r²SCAN+rVV10 predicts that Sr<sub>3</sub>PbTe<sub>4</sub> (Pmmm) has a mean Bader basin volume V<sub>Bader</sub> of Sr of 20.6 Å3, a mean Bader basin volume V<sub>Bader</sub> of Pb of 28.2 Å3 and a mean Bader basin volume V<sub>Bader</sub> of Te of 50.4 Å3.